At the HSE06 level, orthorhombic Ba2MgAs2 in Cmc21, No. 36 shows a calculated electronic band gap of 1.46 eV.
According to r²SCAN+rVV10, cubic Fr2NaAmBr6 in Fm-3m, No. 225 has a calculated electronic band gap of 0.47 eV.
At the r²SCAN+rVV10 level, tetragonal K2ZnSn2Se6 in P4/ncc, No. 130 shows a calculated electronic band gap of 1.88 eV. In the lab, K2ZnSn2Se6 (tetragonal) shows a band gap of 1.71 eV.
According to HSE06, triclinic K4Na2Pd(HIO6)2·8H2O in P-1, No. 2 has a calculated electronic band gap of 3.87 eV.
At the HSE06 level, Cs3Ca2F7 in I4/mmm shows a calculated electronic band gap of 8.35 eV.
According to HSE06, orthorhombic SnAs2Se4 in Cmcm, No. 63 has a calculated electronic band gap of 0.27 eV.
At the HSE06 level, orthorhombic C4H2O3 in P212121, No. 19 shows a calculated electronic band gap of 4.33 eV.
According to HSE06, Sn6NbOF15 in Cc has a calculated electronic band gap of 3.95 eV.
According to r²SCAN+rVV10, triclinic C17H9Cl2NO3Pb in P-1, No. 2 has a calculated electronic band gap of 1.74 eV.
According to HSE06, tetragonal RbAg2PO4 in I-42m, No. 121 has a calculated electronic band gap of 2.66 eV.
According to r²SCAN+rVV10, rhombohedral K8HI4Cl3 in R-3m, No. 166 has a calculated electronic band gap of 4.14 eV.
According to r2SCAN, orthorhombic SrCaBiSbO6 in P222, No. 16 has a calculated electronic band gap of 2.60 eV.
At the HSE06 level, monoclinic KSb2O4(PO4) in C2/c, No. 15 shows a calculated electronic band gap of 4.41 eV.
According to HSE06, monoclinic K3YU2Te6 in C2/m, No. 12 has a calculated electronic band gap of 1.25 eV.
At the HSE06 level, rhombohedral KSc3Cr2O8(OH)6 in R-3m, No. 166 shows a calculated electronic band gap of 4.21 eV.
At the HSE06 level, KAgBr4 in C2/c shows a calculated electronic band gap of 1.39 eV.
According to HSE06, cubic palladium in Im-3m, No. 229 has a calculated electronic band gap of 0.00 eV. As measured, Pd (Fm-3m) has a band gap of 0 eV (a metal, no gap).
At the r²SCAN+U level, rhombohedral Sc3VO6 in R-3, No. 148 shows a calculated electronic band gap of 1.39 eV.
At the HSE06 level, monoclinic MnTiVSe4 in Cm, No. 8 shows a calculated electronic band gap of 0.88 eV.
At the HSE06 level, tetragonal Cs2PtI2Cl4 in I4/mmm, No. 139 shows a calculated electronic band gap of 0.60 eV.
At the r²SCAN+rVV10 level, monoclinic Li2CePaTe4 in P2/m, No. 10 shows a calculated electronic band gap of 0.00 eV.
According to HSE06, rhombohedral Rb2K2BeP2 in R-3m, No. 166 has a calculated electronic band gap of 1.69 eV.
At the HSE06 level, trigonal TiSbPoO6 in P312, No. 149 shows a calculated electronic band gap of 0.42 eV.
According to HSE06, La3IrNSe in P21/m has a calculated electronic band gap of 0.00 eV.
At the HSE06 level, monoclinic Rb4Fe3F12 in C2/m, No. 12 shows a calculated electronic band gap of 2.35 eV.
According to r2SCAN, tetragonal Ce2MgNi2 in P4/mbm, No. 127 has a calculated electronic band gap of 0.00 eV.
According to r2SCAN, cubic BaMg in Pm-3m, No. 221 has a calculated electronic band gap of 0.00 eV.
At the HSE06 level, cubic AgMn2Se4 in Fd-3m, No. 227 shows a calculated electronic band gap of 0.00 eV.
According to r2SCAN, tetragonal Pd12AgBi3 in P4/mmm, No. 123 has a calculated electronic band gap of 0.00 eV.
According to r2SCAN, rhombohedral Mg4Ag3 in R-3, No. 148 has a calculated electronic band gap of 0.00 eV.
According to HSE06, trigonal PaZrI6 in P-31m, No. 162 has a calculated electronic band gap of 1.25 eV.
According to HSE06, hexagonal KZn3F9 in P6/mmm, No. 191 has a calculated electronic band gap of 0.00 eV.